{"compound": "Na2ZnSnS4", "space_group": "#121", "method": "LDA", "calculated energy gap [eV]": 1.28, "lab value": "Na2ZnSnS4 (tetragonal, I-4): band gap = 3.1 eV"}